[LDA+SOC] VNb3Te8 (R-3m), ultrathin sheet, 1 layer (remark: not the ground state): average DOS within approximately ±0.2 eV of the Fermi level = 0.716 states/eV per atom, largest on-site spin moment = 1.323 μ_B, largest orbital moment magnitude on any atom = 0.022 μ_B
[r2SCAN] LaSrGe4 (I-4m2), Sr(La) (q = 0), 30-atom cell: mean radial displacement of the defect's first coordination shell (positive outward) = 0.023 Å, maximum host-atom displacement Δr_max = 0.044 Å
[PBEsol] Hf3RhCu2 (P4/mmm), (110) surface, 9.2 Å film: average DOS within approximately ±0.2 eV of the Fermi level = 0.905 states/eV per atom
[PBEsol+DMFT] VO (R-3m): theoretical bandgap = 0.00 eV